Simulation summary

Task: estimate the r2SCAN+rVV10 result for a cluster of 3 Pd atoms on Si(111) with each top Si atom bonded to one CH3 (not reacted with the substrate) (remark: this method missed its lab check; may include a change of the surface itself; a lower flat form between the capping groups may have been missed; rests on an intact structure that is metastable against reacting with the surface; the flat form may be barely stable, or a saddle).
Answer: energy of the heaped or upright form less the flat-lying form -1.03 eV

Task: estimate the GGA-PBEsol result for a cluster of 5 In atoms on a WSe2 monolayer (not reacted with the substrate) (remark: the same calculation in r2SCAN+rVV10 missed its lab check; a larger cell may hold a lower, longer shape).
Answer: energy of the heaped or upright form less the flat-lying form -0.09 eV

Task: estimate the GGA-PBEsol result for Ag_2 on TiN(111) whose next N layer is fully replaced by O (not reacted with the substrate) (remark: the same calculation in r2SCAN+rVV10 missed its lab check; an idealized termination).
Answer: energy of the heaped or upright form less the flat-lying form 0.03 eV

Q: What does HSE06+D3(BJ)//r2SCAN+rVV10 give for the Mo_2 cluster on α-cristobalite SiO2(101) with 4.9 Si-CH3 groups per nm² (not reacted with the substrate) (remark: the same calculation in r2SCAN+rVV10 missed its lab check; rests on an intact structure that is metastable against reacting with the surface; the flat form isn't level)?
A: The energy of the heaped or upright form less the flat-lying form is -0.16 eV.

Q: What does GGA-PBEsol give for a 4-atom Mo cluster on bare Si0.5Ge0.5(100), with buckled dimers (p(2×2)) (unreacted with the surface) (remark: the same calculation in r2SCAN+rVV10 missed its lab check; may include a change of the surface itself; an atom lies within the surface; a much lower form may have been missed; rests on an intact structure that is metastable against reacting with the surface; the heaped form may be barely stable, or a saddle; the flat form isn't level)?
A: The energy of the heaped or upright form less the flat-lying form is 0.85 eV.

Q: What does r2SCAN+rVV10 give for a supported Au_5 cluster on bare WC(0001), W-terminated (not reacted with the substrate) (remark: this method missed its lab check; a larger cell may hold a lower, longer shape)?
A: The energy of the heaped or upright form less the flat-lying form is 0.67 eV.

Task: estimate the rev-vdW-DF2 result for a cluster of 3 Sb atoms on a MoS2 monolayer (not reacted with the substrate) (remark: the same calculation in r2SCAN+rVV10 missed its lab check).
Answer: energy of the heaped or upright form less the flat-lying form 1.09 eV

Task: estimate the rev-vdW-DF2 result for Mo_4 cluster on the clean GaN(10-10) surface (not reacted with the substrate) (remark: the same calculation in r2SCAN+rVV10 missed its lab check; rests on an intact structure that is metastable against reacting with the surface).
Answer: energy of the heaped or upright form less the flat-lying form 0.60 eV

Task: estimate the GGA-PBEsol result for Ir5 cluster on Ag(111) (not reacted with the substrate) (remark: the same calculation in r2SCAN+rVV10 missed its lab check; rests on an intact structure that is metastable against reacting with the surface; the program warned about an electronic state).
Answer: energy of the heaped or upright form less the flat-lying form 0.31 eV

Q: What does RPBE give for a 3-atom Cu cluster on W(110) (unreacted with the surface) (remark: the same calculation in r2SCAN+rVV10 missed its lab check)?
A: The energy of the heaped or upright form less the flat-lying form is 1.35 eV.

Q: What does r2SCAN+rVV10 give for a 1T-SnS2-monolayer-supported Mo6 cluster (not reacted with the substrate) (remark: this method missed its lab check; rests on an intact structure that is metastable against reacting with the surface; the flat form isn't level)?
A: The energy of the heaped or upright form less the flat-lying form is -1.98 eV.

Q: What does GGA-PBEsol give for a cluster of 5 Al atoms on a WS2 monolayer (not reacted with the substrate) (remark: the same calculation in r2SCAN+rVV10 missed its lab check; a larger cell may hold a lower, longer shape)?
A: The energy of the heaped or upright form less the flat-lying form is -0.21 eV.

Q: What does RPBE give for Ru_6 cluster on the clean RuO2(110) surface (not reacted with the substrate) (remark: the same calculation in r2SCAN+rVV10 missed its lab check; the slab's magnetism may be an artefact)?
A: The energy of the heaped or upright form less the flat-lying form is -1.91 eV.

Task: estimate the r2SCAN+rVV10 result for Pd_4 cluster on the clean AlN(10-10) surface (not reacted with the substrate) (remark: this method missed its lab check).
Answer: energy of the heaped or upright form less the flat-lying form 0.16 eV

Task: estimate the GGA-PBEsol result for a 4-atom Ni cluster on monolayer h-BN (unreacted with the surface) (remark: the same calculation in r2SCAN+rVV10 missed its lab check).
Answer: energy of the heaped or upright form less the flat-lying form -1.49 eV

Task: estimate the r2SCAN+rVV10 result for a 5-atom Mn cluster on Ru(0001) (unreacted with the surface) (remark: this method missed its lab check; the program warned about an electronic state).
Answer: energy of the heaped or upright form less the flat-lying form 1.61 eV

Q: What does RPBE give for a 3-atom Ag cluster on θ-TaN(0001) with a full layer of NH in the sites of the next N (not reacted with the substrate) (remark: the same calculation in r2SCAN+rVV10 missed its lab check; an idealized termination)?
A: The energy of the heaped or upright form less the flat-lying form is 0.29 eV.

Q: What does rev-vdW-DF2 give for Ru_6 on bare wz-ZnO(10-10) (not reacted with the substrate) (remark: the same calculation in r2SCAN+rVV10 missed its lab check; the flat form isn't level)?
A: The energy of the heaped or upright form less the flat-lying form is -0.77 eV.

Q: What does RPBE give for Co4 cluster on Ti(0001) (not reacted with the substrate) (remark: the same calculation in r2SCAN+rVV10 missed its lab check; the slab's magnetism may be an artefact; its magnetic state differs between methods)?
A: The energy of the heaped or upright form less the flat-lying form is 2.22 eV.

Q: What does r2SCAN+rVV10 give for Ag4 cluster on Cu(111) (not reacted with the substrate) (remark: this method missed its lab check)?
A: The energy of the heaped or upright form less the flat-lying form is 0.74 eV.

Q: What does GGA-PBEsol give for Pd4 cluster on Mo(110) (not reacted with the substrate) (remark: the same calculation in r2SCAN+rVV10 missed its lab check)?
A: The energy of the heaped or upright form less the flat-lying form is 1.99 eV.

Q: What does GGA-PBEsol give for Au_5 cluster on the clean GaAs(110) surface (not reacted with the substrate) (remark: the same calculation in r2SCAN+rVV10 missed its lab check; may include a change of the surface itself; a larger cell may hold a lower, longer shape; the flat form isn't level)?
A: The energy of the heaped or upright form less the flat-lying form is 0.26 eV.

Q: What does rev-vdW-DF2 give for aluminum cluster (n = 5) on a bare monoclinic-phase HfO2(-111) substrate (not reacted with the substrate) (remark: the same calculation in r2SCAN+rVV10 missed its lab check; the flat form isn't level)?
A: The energy of the heaped or upright form less the flat-lying form is -0.24 eV.

Q: What does r2SCAN+rVV10 in VASP give for a 4-atom iridium nucleus on the graphene surface (not reacted with the substrate) (remark: this method missed its lab check)?
A: The energy of the heaped or upright form less the flat-lying form is -1.02 eV.